HCO(ads) on Ir(211) with an initial acetylacetonate coverage of 1.6 per nm², 1.82 nm² cell, acac: acetylacetonate by rev-vdW-DF2 (remark: this method missed its lab check on clean surfaces; the layer has a lower arrangement that the search missed; the search may have missed a lower arrangement of the layer) → formation energy relative to CH4(g), H2O(g) and H2(g) 0.69 eV